Computed values

[vdW-DF-cx] rhombohedral PdBrCl (space group No. 166), (2,2) superlattice (remark: doubtful): density of states within about 0.4 eV of the Fermi energy = 1.377 states/eV per atom
[PBE] LiAg (space group R-3m), 1 + 1 superlattice: density of states within about 0.4 eV of the Fermi energy = 0.327 states/eV per atom, ħω_p (directional average) = 7.710 eV, Drude plasma frequency for light polarized in the basal plane = 8.148 eV, intraband plasma energy for polarisation parallel to the c axis = 6.748 eV, bulk resistivity × MFP, directional mean = 9.182 10⁻¹⁶ Ω m², basal-plane ρλ = 8.440 10⁻¹⁶ Ω m²
[PBE] monoclinic HfTiGe2Si2 (space group No. 3), (2,2) superlattice: density of states within about 0.4 eV of the Fermi energy = 0.344 states/eV per atom
[LDA] HfNbCN (space group R3m), 2 + 2 superlattice: density of states within about 0.4 eV of the Fermi energy = 0.322 states/eV per atom
[PBE+D3(BJ)] hexagonal W2ReMoSe8 (space group No. 187), (2,2) superlattice: density of states within about 0.4 eV of the Fermi energy = 0.257 states/eV per atom, near-E_F spin polarization = 12.07 %, largest atomic spin magnetic moment = 0.275 μB
[r²SCAN] monoclinic Ag2Cu2NiPdSn2 (space group No. 6), (1,1) superlattice: density of states within about 0.4 eV of the Fermi energy = 0.367 states/eV per atom
[PBEsol] trigonal TaNbC (space group No. 156): density of states within about 0.4 eV of the Fermi energy = 0.388 states/eV per atom
[PBEsol] K2La2BiSb (space group Pmm2), 2 + 2 superlattice: density of states within about 0.4 eV of the Fermi energy = 0.669 states/eV per atom